First-principles data

monoclinic CoTh4Se2S (#10) by r²SCAN+rVV10 -> E_f -1.5 eV/atom